First-principles data

With r2SCAN shifted to the HSE06 gap, we obtain for Sr3FeN3 [Cmcm] a theoretical absorption edge offset above Eg of 0.03 eV, an E_onset (direct absorption, α = 10/μm) of 1.70 eV, a direct-transition absorption coefficient α(589 nm) of 12 per μm and an ideal solar cell efficiency η (thickness L = 0.5 μm, direct absorption) of 32.7 %.

With r2SCAN+U shifted to the HSE06 gap, we obtain for monoclinic Ba₃ScMo₂O₉ [Cm, no. 8] a theoretical absorption edge offset above Eg of 0.32 eV, an E_onset (direct absorption, α = 10/μm) of 1.78 eV, a direct-transition absorption coefficient α(589 nm) of 29 per μm and an ideal solar cell efficiency η (thickness L = 0.5 μm, direct absorption) of 21.8 %.

With r2SCAN shifted to the HSE06 gap with spin–orbit coupling, we obtain for rhombohedral NaAtBr₂ [R3̄m, no. 166] a theoretical absorption edge offset above Eg of 0.78 eV, an E_onset (direct absorption, α = 10/μm) of 3.93 eV, a direct-transition absorption coefficient α(589 nm) of 0.98 per μm and an ideal solar cell efficiency η (thickness L = 0.5 μm, direct absorption) of 15.9 %.

Calculations on Na2CeGeSe4 [P2/m] with r2SCAN+rVV10 shifted to the HSE06 gap yield a theoretical absorption edge offset above Eg of 0.10 eV, an E_onset (direct absorption, α = 10/μm) of 1.59 eV, a direct-transition absorption coefficient α(589 nm) of 6.4 per μm and an ideal solar cell efficiency η (thickness L = 0.5 μm, direct absorption) of 28.4 %.

Calculations on Bi2ScS4Br [C2/m] with r2SCAN shifted to the HSE06 gap with spin–orbit coupling yield a theoretical absorption edge offset above Eg of 0.16 eV, an E_onset (direct absorption, α = 10/μm) of 2.47 eV, a direct-transition absorption coefficient α(589 nm) of 0.77 per μm and an ideal solar cell efficiency η (thickness L = 0.5 μm, direct absorption) of 19.0 %.

With r2SCAN+rVV10 shifted to the HSE06 gap, we obtain for BaLu2Se4 [Pnma] a theoretical absorption edge offset above Eg of 0.92 eV, an E_onset (direct absorption, α = 10/μm) of 3.64 eV, a direct-transition absorption coefficient α(589 nm) of 0.00 per μm and an ideal solar cell efficiency η (thickness L = 0.5 μm, direct absorption) of 5.1 %.

Calculations on SrHoCuS3 [Cmcm] with r2SCAN shifted to the HSE06 gap (remark: 4f levels left out) yield a theoretical absorption edge offset above Eg of 0.70 eV, an E_onset (direct absorption, α = 10/μm) of 4.03 eV, a direct-transition absorption coefficient α(589 nm) of 0.00 per μm and an ideal solar cell efficiency η (thickness L = 0.5 μm, direct absorption) of 5.1 %.

Calculations on monoclinic CsTaPS₆ [P2₁/c, no. 14] with r2SCAN+rVV10 shifted to the HSE06 gap yield a theoretical absorption edge offset above Eg of 0.10 eV, an E_onset (direct absorption, α = 10/μm) of 2.80 eV, a direct-transition absorption coefficient α(589 nm) of 0.00 per μm and an ideal solar cell efficiency η (thickness L = 0.5 μm, direct absorption) of 9.7 %.